Task: estimate the HSEsol result for Cd3SnAsPSe2 (Pmm2).
Answer: calculated band gap 0.6 eV

Task: estimate the HSE06 result for Na2Y4SnSe2S6 (C2/m).
Answer: calculated band gap 2.2 eV